compound & system & theory & remark & smallest of the three pseudocubic lattice parameters [Å] & second-longest pseudocubic lattice parameter [Å] & max(a$_{pc}$, b$_{pc}$, c$_{pc}$) [Å] \\
\hline
orthorhombic HfO$_{2}$ (Pbcn, nonpolar) doped with 3.12 cation% V and 1.56 anion% N & stress-free, one quasi-random Hf31VO63N cell & r2SCAN+rVV10 & not checked against measurements & 4.890 & 5.188 & 5.708 \\
monoclinic (P21/c) HfO2 with Ca on 9.38% of the cation sites and compensating vacancies on 4.69% of the O sites & stress-free, one quasi-random Hf29Ca3O61 cell & DFT-r2SCAN & not checked against measurements & 5.154 & 5.202 & 5.309 \\
monoclinic (P21/c) HfO2 & clamped to the polar phase's (001) plane at -3% biaxial strain, in its own lowest orientation & r2SCAN+rVV10 & not checked against measurements & 4.868 & 5.074 & 5.377 \\
orthorhombic HfO$_{2}$ (Pbcn, nonpolar) doped with 12.5 cation% Sc and 6.25 anion% F & stress-free, one quasi-random Hf28Sc4O60F4 cell & DFT (LDA) & not checked against measurements & 4.879 & 5.154 & 5.640 \\
tetragonal P42/nmc Hf$_{0.5}$Zr$_{0.5}$O$_{2}$ with Si substituting 18.8% of the cations & stress-free, one quasi-random Hf13Zr13Si6O64 cell & DFT-r2SCAN & not checked against measurements; the tetragonal cell is distorted, and is tetragonal only on average & 4.982 & 5.026 & 5.269 \\
tetragonal (P42/nmc) Hf0.5Zr0.5O2 with Y on 6.25% of the cation sites and F on 3.12% of the anion sites & stress-free, one quasi-random Hf15Zr15Y2O62F2 cell & r2SCAN+rVV10 & not checked against measurements & 5.085 & 5.094 & 5.199 \\
monoclinic Hf$_{0.5}$Zr$_{0.5}$O$_{2}$ (P21/c) alloyed with In and Ta at 6.25% and 6.25% of the metal sites, respectively & stress-free, one quasi-random Hf14Zr14In2Ta2O64 cell & DFT-r2SCAN & not checked against measurements & 5.130 & 5.195 & 5.311 \\
vacancy-compensated Ga-doped Pca2₁ Hf$_{0.5}$Zr$_{0.5}$O$_{2}$, Ga on 6.25% of cation sites and vacancies on 1.56% of O sites & clamped to the polar phase's (001) plane at 0% biaxial strain, in its own lowest orientation, one quasi-random Hf15Zr15Ga2O63 cell & r2SCAN+rVV10 & not checked against measurements & 5.027 & 5.060 & 5.243 \\
vacancy-compensated Ca-doped Pca2₁ HfO$_{2}$, Ca on 3.12% of cation sites and vacancies on 1.56% of O sites & clamped to the polar phase's (111) plane at -1% biaxial strain, in its own lowest orientation, one quasi-random Hf31CaO63 cell & r2SCAN+rVV10 & not checked against measurements & 5.005 & 5.047 & 5.212 \\
tetragonal P42/nmc HfO$_{2}$ with Si substituting 6.25% of the cations & clamped to the polar phase's (111) plane at -1% biaxial strain, in its own lowest orientation, one quasi-random Hf30Si2O64 cell & DFT-r2SCAN & not checked against measurements; the tetragonal cell is distorted, and is tetragonal only on average & 5.051 & 5.087 & 5.227 \\
orthorhombic antipolar Hf$_{0.5}$Zr$_{0.5}$O$_{2}$ (space group No. 61, Pbca) containing aluminum on 6.25% of its cation sites and charge-balancing oxygen vacancies on 1.56% of its O sites & clamped to the polar phase's (111) plane at +1% biaxial strain, in its own lowest orientation, one quasi-random Hf15Zr15Al2O63 cell & DFT-r2SCAN & not checked against measurements & 5.031 & 5.088 & 5.249 \\
HfO$_{2}$ in the orthorhombic Pbcn structure with 6.25% Gd on the cation sublattice and 1.56% charge-compensating vacancies on the O sublattice & stress-free, one quasi-random Hf30Gd2O63 cell & DFT-r2SCAN & not checked against measurements & 4.953 & 5.232 & 5.708 \\
antipolar Pbca-HfO$_{2}$ with 6.25% of the host cations replaced by yttrium and 6.25% by niobium & stress-free, one quasi-random Hf28Y2Nb2O64 cell & DFT-PBEsol & not checked against measurements & 5.002 & 5.057 & 5.223 \\
Pbcn-phase HfO$_{2}$ with Sn substituting 12.5% of the cations & stress-free, one quasi-random Hf28Sn4O64 cell & DFT-PBEsol & not checked against measurements & 4.896 & 5.199 & 5.712 \\
Te-doped antipolar orthorhombic Pbca ZrO$_{2}$ with 12.5% of the cation sites occupied by Te & stress-free, one quasi-random Zr28Te4O64 cell & r2SCAN+rVV10 & not checked against measurements & 5.077 & 5.115 & 5.298 \\
tetragonal (P42/nmc) Hf0.5Zr0.5O2 with Lu on 6.25% of the cation sites and compensating vacancies on 1.56% of the O sites & clamped to the polar phase's (111) plane at -2% biaxial strain, in its own lowest orientation, one quasi-random Hf15Zr15Lu2O63 cell & DFT-PBEsol & not checked against measurements; the tetragonal cell is distorted, and is tetragonal only on average & 5.071 & 5.072 & 5.179 \\
polar orthorhombic Hf$_{0.5}$Zr$_{0.5}$O$_{2}$ (space group 29) with a cation-site Ti fraction of 6.25% & clamped to the polar phase's (111) plane at +1% biaxial strain, in its own lowest orientation, one quasi-random Hf15Zr15Ti2O64 cell & r2SCAN+rVV10 & not checked against measurements & 5.036 & 5.062 & 5.275 \\
tetragonal (P42/nmc) HfO2 with Al on 12.5% of the cation sites and compensating vacancies on 3.12% of the O sites & stress-free, one quasi-random Hf28Al4O62 cell & DFT (LDA) & not checked against measurements; the tetragonal cell is distorted, and is tetragonal only on average & 4.986 & 5.009 & 5.108 \\
orthorhombic antipolar ZrO$_{2}$ (space group No. 61, Pbca) containing aluminum on 6.25% of its cation sites and charge-balancing oxygen vacancies on 1.56% of its O sites & clamped to the polar phase's (001) plane at -2% biaxial strain, in its own lowest orientation, one quasi-random Zr30Al2O63 cell & DFT (LDA) & not checked against measurements & 4.900 & 5.086 & 5.191 \\
monoclinic ZrO$_{2}$, space group P21/c, doped with scandium (6.25% of cation sites) and containing 1.56% compensating oxygen vacancies & clamped to the polar phase's (111) plane at 0% biaxial strain, in its own lowest orientation, one quasi-random Zr30Sc2O63 cell & r2SCAN+rVV10 & not checked against measurements; the monoclinic phase is strongly distorted & 5.092 & 5.182 & 5.382 \\
monoclinic (P21/c) HfO2 with Ba on 3.12% of the cation sites and compensating vacancies on 1.56% of the O sites & clamped to the polar phase's (111) plane at 0% biaxial strain, in its own lowest orientation, one quasi-random Hf31BaO63 cell & DFT (LDA) & not checked against measurements; the monoclinic phase is strongly distorted & 5.037 & 5.117 & 5.349 \\
monoclinic Hf$_{0.5}$Zr$_{0.5}$O$_{2}$, space group P21/c, doped with aluminum (6.25% of cation sites) and containing 1.56% compensating oxygen vacancies & stress-free, one quasi-random Hf15Zr15Al2O63 cell & r2SCAN+rVV10 & not checked against measurements & 5.112 & 5.158 & 5.288 \\
monoclinic ZrO$_{2}$, space group P21/c, doped with iron (6.25% of cation sites) and containing 1.56% compensating oxygen vacancies & stress-free, one quasi-random Zr30Fe2O63 cell & r2SCAN+rVV10 & not checked against measurements & 5.131 & 5.200 & 5.298 \\
tetragonal (P42/nmc) HfO2 with Al on 6.25% of the cation sites and compensating vacancies on 1.56% of the O sites & clamped to the polar phase's (001) plane at +1% biaxial strain, in its own lowest orientation, one quasi-random Hf30Al2O63 cell & r2SCAN+rVV10 & not checked against measurements; the tetragonal cell is distorted, and is tetragonal only on average & 5.024 & 5.048 & 5.275 \\
orthorhombic antipolar ZrO$_{2}$ (space group No. 61, Pbca) containing chromium on 6.25% of its cation sites and charge-balancing oxygen vacancies on 1.56% of its O sites & stress-free, one quasi-random Zr30Cr2O63 cell & DFT (LDA) & not checked against measurements & 4.984 & 5.017 & 5.178 \\
P21/c monoclinic phase of HfO$_{2}$ with Ge dopants occupying 18.8% of cation sites & stress-free, one quasi-random Hf26Ge6O64 cell & DFT (LDA) & not checked against measurements; the monoclinic phase is strongly distorted & 5.009 & 5.015 & 5.274 \\
P21/c monoclinic phase of HfO$_{2}$ with Sn dopants occupying 18.8% of cation sites & stress-free, one quasi-random Hf26Sn6O64 cell & r2SCAN+rVV10 & not checked against measurements & 5.104 & 5.141 & 5.312 \\
Hf$_{0.5}$Zr$_{0.5}$O$_{2}$, tetragonal, S.G. P42/nmc & clamped to the polar phase's (111) plane at -2% biaxial strain, in its own lowest orientation, one quasi-random Hf16Zr16O64 cell & DFT (LDA) & not checked against measurements; the tetragonal cell is distorted, and is tetragonal only on average & 5.069 & 5.071 & 5.188 \\
t-Hf$_{0.5}$Zr$_{0.5}$O$_{2}$:Er (P42/nmc) with 6.25% Er on the cation sublattice and 1.56% charge-compensating V_O on the O sublattice & clamped to the polar phase's (111) plane at +2% biaxial strain, in its own lowest orientation, one quasi-random Hf15Zr15Er2O63 cell & r2SCAN+rVV10 & not checked against measurements; the tetragonal cell is distorted, and is tetragonal only on average & 5.105 & 5.126 & 5.224 \\
monoclinic (P21/c) ZrO2 with La on 6.25% of the cation sites and Nb on 6.25% of the cation sites & clamped to the polar phase's (001) plane at +2% biaxial strain, in its own lowest orientation, one quasi-random Zr28La2Nb2O64 cell & DFT (LDA) & not checked against measurements & 5.135 & 5.153 & 5.335 \\
vacancy-compensated Sr-doped Pca2₁ HfO$_{2}$, Sr on 3.12% of cation sites and vacancies on 1.56% of O sites & clamped to the polar phase's (001) plane at -1% biaxial strain, in its own lowest orientation, one quasi-random Hf31SrO63 cell & DFT-PBEsol & not checked against measurements & 4.973 & 5.099 & 5.188 \\
monoclinic HfO$_{2}$ (P21/c) alloyed with Ca and Nb at 3.12% and 6.25% of the metal sites, respectively & stress-free, one quasi-random Hf29Nb2CaO64 cell & DFT (LDA) & not checked against measurements & 5.047 & 5.142 & 5.212 \\